| compound | space group | system | functional | remark | computed bandgap energy [eV] | experimental value |
|---|---|---|---|---|---|---|
| tetragonal TaV4Mo5 | P4/mmm, no. 123 | (101) face, t_film = 9.0 Å | DFT-LDA | - | 0.00 | - |
| rhombohedral K4ZnSb2 | R-3m, no. 166 | (10-10) face, t_film = 8.6 Å | HISS+SOC | - | 0.92 | - |
| PtSi (platinum silicide) | - | (101)-oriented film, with a thickness of about 8 Å | hybrid DFT (HSE06) | - | 0.00 | - |
| orthorhombic Zr2CrTi2Mn | Cmcm, no. 63 | - | hybrid DFT (HSE06) | doubtful: it relaxed to a cell whose proportions differ from the given one's by over 8% | 0.00 | - |
| hexagonal FeCo7 | P-6m2, no. 187 | (11-20) face, t_film = 4.9 Å | HISS | - | 0.00 | - |
| rhombohedral Au2GeSb | R-3m, no. 166 | (11-20) face, t_film = 4.0 Å | DFT-LDA | - | 0.00 | - |
| tetragonal WMoGe4 | P4/mmm, no. 123 | (110) face, t_film = 7.0 Å | HSEsol | - | 0.00 | - |
| monoclinic WGeAs | C2/m, no. 12 | (010) face, t_film = 8.1 Å | HISS | - | 0.00 | - |
| tetragonal Ti2Mo2Rh | I4/mmm, no. 139 | (110) face, t_film = 4.4 Å | DFT (PBEsol) | - | 0.00 | - |
| Cu2ZnSnSeTe3 | Cm | - | GAM | - | 0.00 | - |
| cubic MnAl (manganese aluminum) | Pm-3m, no. 221 | (110) face, t_film = 6.2 Å | hybrid DFT (HSE06) | - | 0.00 | - |
| tetragonal V3C2 | P4/mbm, no. 127 | - | hybrid DFT (HSE06) | - | 0.00 | - |
| orthorhombic SrMg5In6 | Cmmm, no. 65 | - | hybrid DFT (HSE06) | - | 0.00 | - |
| orthorhombic Sc2InN3 | Pmmn, no. 59 | (001) face, t_film = 9.6 Å | r²SCAN+D3(BJ)+SOC | doubtful: the gap is so narrow that the bands may be crossed or inverted | 0.03 | - |
| Heusler NbNi2Sn | - | (110) face, t_film = 8.7 Å | hybrid DFT (HSE06) | - | 0.00 | bulk NbNi2Sn (Heusler, Fm-3m): band gap = 0 eV (a metal, no gap) |
| NaTl2CrCl6 | P-3m1 | (10-10) surface, 11.9 Å film | hybrid DFT (HSE06) | - | 3.92 | - |
| Ni2CuIn | I4/mmm | (100) surface, 5.8 Å film | optB88-vdW | - | 0.00 | - |
| rhombohedral K2Na2HgAs2 | R-3m, no. 166 | (11-20) face, t_film = 8.0 Å | hybrid DFT (HSE06) | - | 0.92 | - |
| hexagonal Hf6GaP2 | P-62m, no. 189 | (10-10) face, t_film = 6.2 Å | hybrid DFT (HSE06) | - | 0.00 | - |
| monoclinic NbPtS2Se2 | Pm, no. 6 | - | optB88-vdW | - | 0.00 | - |
| MgAg2Cu | - | (100)-oriented film, thickness ≈ 10 Å, indexed as {110} in the underlying tetragonal cell, Pd substituted for the outermost Ag | DFT (PBEsol) | - | 0.00 | - |
| monoclinic Nb2Sn2Te5SSe2 | Cm, no. 8 | - | HSE06+D3(BJ) | - | 0.00 | - |
| tetragonal Hf3RhCu2 | P4/mmm, no. 123 | - | hybrid DFT (HSE06) | - | 0.00 | - |
| Nb3W2Mo2 | R-3m | - | HISS | - | 0.00 | - |
| cubic Ta3Ni | Pm-3n, no. 223 | - | DFT (r2SCAN) | - | 0.00 | - |
| orthorhombic PbCd4Te5 | Imm2, no. 44 | (100) face, t_film = 9.2 Å | HSE12 | - | 2.15 | - |
| tetragonal AgCu4Al2 | I4/mmm, no. 139 | (100) face, t_film = 6.0 Å | HISS | - | 0.00 | - |
| InAlGaSe3 | Cm | - | rev-vdW-DF2 | - | 0.85 | - |
| monoclinic In5N2P3 | Cm, no. 8 | (010) face, t_film = 7.8 Å | DFT-LDA | - | 0.79 | - |
| Zr2CuZn6 | - | (0001)-oriented film, ≈11-Å-thick layer with the outermost Zn substituted by Ag, indices in the ordered crystal's lattice basis | N12 | - | 0.00 | - |
| monoclinic PdCo2AuIn6 | Pm, no. 6 | - | DFT-LDA | - | 0.00 | - |
| monoclinic Ni3AgCu2Sn2 | Pm, no. 6 | - | DFT (PBEsol) | - | 0.00 | - |